First-principles data

Q: What does r2SCAN+rVV10 give for the etch reaction NiCl2(s) + 2 NMe3(g) → NiCl2(NMe3)2(g) of bulk NiCl2 [R-3m]?
A: The ΔE_overall per atom removed is -0.10 eV.

Q: What does DFT-r2SCAN give for SiC [#186] (4H polytype, [2-1-10] uniaxial tension, all other stress components zero) (remark: this method missed its lab check)?
A: The ideal tensile strength (first maximum of the true stress) is 60.0 GPa and the ideal strength to Young's modulus ratio is 0.119.

Q: What does r2SCAN+rVV10//rev-vdW-DF2 give for the reaction Ni(EtCp)* → Ni* + (EtCp)* on Ni(111) (remark: this method puts whole depositions too far uphill)?
A: The reaction energy with each species adsorbed separately is 0.35 eV.

Q: What does rev-vdW-DF2 give for the surface reaction CH3NCH2_ads → CH3NCH_ads + H_ads on single-crystal W(110) (remark: this method missed its lab check)?
A: The intrinsic activation energy of the surface step, from the adsorbed reactant is 0.27 eV and the transition-state energy referenced to the vapor-phase reactant is -2.55 eV.

Q: What does r2SCAN+rVV10 give for the etch step (*Ge)2(*GeCl)GeCl + HF(g) → (*Ge)2GeClF + *GeHCl (HF breaking the Ge-Ge dimer bond) on Ge(100)-(2×1), with one Cl on each dimer atom (1.28 nm² cell) (remark: not checked against measurements)?
A: The E_ads = E(surface + reactant) − E(surface) − E(reactant) is -0.29 eV, the product energy minus the sum of the isolated reactant energies is 0.34 eV and the relative energy of the product at the best site found (separated reactants as zero) is 0.16 eV.

Task: estimate the r2SCAN molecular dynamics result for the recoil ejection of Cl from the surface of Si0.5Ge0.5(100)-(2×1), with one H on each dimer atom, then modified (added HCl: 4.9 per nm²) (kick along the outward normal to the Cl atom, which has 1 Cl-Si bond to the surface and is outermost, 1.22 nm² cell at 0 K, one trajectory after a recoil of 4.294 eV).
Answer: instantaneous E_k of Cl in the surface-normal direction at 10.64 fs 3.69 eV, instantaneous E_k of Cl in the surface-normal direction at 23.37 fs 2.48 eV, instantaneous E_k of Cl in the surface-normal direction at 38.77 fs 1.23 eV, instantaneous E_k of Cl in the surface-normal direction at 80.57 fs 0.05 eV and instantaneous E_k of Cl in the surface-normal direction at 131.17 fs 0.02 eV

Task: estimate the r2SCAN+rVV10//rev-vdW-DF2 result for the reaction Mo(CH2CHCH2)Cp(CO)2(g) + 5/2 N2H4(g) → Mo(s) + CH2CCH2(g) + 5 HCN(g) + 2 CO(g) + 11/2 H2(g) (remark: this method missed its lab check, putting depositions too far uphill).
Answer: reaction energy (electronic) 10.04 eV, thermodynamic driving force as ΔG of reaction at 200 °C, each gas at 1 bar 1.39 eV, thermodynamic driving force as ΔG of reaction at 300 °C, each gas at 1 bar -0.05 eV and thermodynamic driving force as ΔG of reaction at 400 °C, each gas at 1 bar -1.51 eV

Q: What does transition-state theory on rev-vdW-DF2//r2SCAN+rVV10 give for H2 adsorbed on bare (0001) face of cobalt (surface cell area 0.84 nm²) (remark: this method missed its lab check on desorption)?
A: The Arrhenius E_des for intact molecular desorption at 250 °C is 0.21 eV, the common logarithm of k_des in s⁻¹ for the molecularly adsorbed species leaving intact at 150 °C is 11.6, the common logarithm of k_des in s⁻¹ for the molecularly adsorbed species leaving intact at 250 °C is 12.1, the common logarithm of k_des in s⁻¹ for the molecularly adsorbed species leaving intact at 350 °C is 12.4 and the common logarithm of k_des in s⁻¹ for the molecularly adsorbed species leaving intact at 450 °C is 12.6.

Task: estimate the r2SCAN+rVV10 result for the band of the bend of OH bonded to Hf (2 modes per cell) at the reacting site after the step Hf-O-H* + SiH3(NiPr2) → Hf-O-SiH3* + HNiPr2 (earlier: HfCl4 binds at O-H and loses Cl as HCl, then H2O replaces the grafted group's Cl with OH, releasing HCl (three times)) on α-cristobalite SiO2(101) with a single-silanol density of 4.9 nm⁻² (1.6 nm² surface cell) (remark: such values missed their lab check in r2SCAN+rVV10; the product may have lower forms; less sure, as it couples to atoms that were held).
Answer: harmonic wavenumber of the lowest mode in the band 626 cm^-1 and upper end of the band's harmonic frequency range 642 cm^-1

Q: What does rev-vdW-DF2 give for the reaction Ru(cyclo[C(C(CH3)2)CHCHC(CH3)CHCH])(chd)* → Ru(chd)* + cyclo[C(C(CH3)2)CHCHC(CH3)CHCH]* on Ru(0001) (chd: 1,3-cyclohexadiene) (remark: this method puts whole depositions too far uphill; a bond is so stretched that an adsorbate may be little more than its pieces)?
A: The reaction energy with each species adsorbed separately is -0.97 eV.

Task: estimate the scalar-relativistic r2SCAN result for an isolated neutral P–La atom pair (lowest electronic state found, positive when La carries the partial positive charge).
Answer: μ(R = 1.2 Å) 3.04 D, μ(R = 1.3 Å) 2.10 D, μ(R = 1.4 Å) 2.93 D, μ(R = 1.5 Å) 3.13 D, μ(R = 1.6 Å) 2.55 D and μ(R = 1.8 Å) 3.92 D

Q: What does transition-state theory on r2SCAN+rVV10 give for the reaction MoO2Cl2 → MoO2Cl* + Cl* at a full inhibitor layer of CF3COOH (bound by CF3COOH → C2O2F3* + ½ H2; 5.6 per nm²) on pristine TiN(100) (1.78 nm² supercell, gas pressure 10 Pa) (remark: not checked against measurements; a higher saddle may lie on the way; its electronic state is in doubt; with estimated vibrations)?
A: The log10 of the attempt frequency for reaction from the adsorbed state in s⁻¹ at 400 °C is 10.5 and the decadic logarithm of the rate coefficient in s⁻¹ for reaction out of the adsorbed state at 400 °C is -12.1.

Task: estimate the one-shot HSE06 on r2SCAN+rVV10 orbitals and geometries result for a Pca2_1 ZrO2 (100) slab in vacuum (5 cation layers) (c as the polar axis, unpassivated) (remark: not checked against measurements; it may have no barrier to the lower form; only metastable).
Answer: surface energy σ (mean of both faces) 1.36 J/m2 and E − E(bulk monoclinic P21/c) 499.4 meV per cation

Task: estimate the HISS result for a C dangling bond (backed by three Si, a C adatom over a second-layer C) with added H near the interface of SiO2 on the polar faces of 4H-SiC (a-SiO2, 0.4 Å from interface 1 with the Si-terminated (0001) face of 4H-SiC) (remark: one site in one model; a metastable level in HSE06; a lower structure may be missing; the same calculation in HSE06 missed its lab check).
Answer: position of the +1/0 charge transition level relative to the valence-band maximum of 4H-SiC 0.07 eV

Task: estimate the ωB97M-V/SMD//B3LYP-D4 result for the aqueous cleavage of the Si-N bond of SiF3-N(SiH3)2 (a cluster model of silicon nitride) by water (helped by H2PO4⁻) (3 further explicit waters, etchant at 1 mol/L, associative path) (remark: this method missed its lab check; in ωB97M-V/SMD it lies below a neighboring minimum, so is no barrier from that side).
Answer: Gibbs energy of the fifth transition state relative to the separated reactants (Si-N breaks and H transfer, 25 °C) 5.2 kJ/mol

Task: estimate the r2SCAN+rVV10 result for a 3-atom Ir cluster on bare bixbyite In2O3(111) (minimum-energy geometry found, adsorbate–surface reaction allowed) (remark: this method missed its lab check; it reacts with the surface, and a lower structure may well be missing).
Answer: average adatom–adatom binding energy per atom of the cluster, isolated-adatom reference (positive = attractive) 0.96 eV, formation energy per metal atom (reference: bulk metal) 2.19 eV and per-atom atomization energy of the supported cluster, to free atoms and the bare surface 5.39 eV